We ran r²SCAN on orthorhombic Pd$_{2}$GeO$_{6}$ in Pnnm and found that its formation enthalpy is -0.9 eV/atom.

We ran r2SCAN+rVV10 on triclinic C$_{26}$H$_{20}$N$_{6}$ in P$\bar{1}$ and found that its formation enthalpy is 0.1 eV/atom.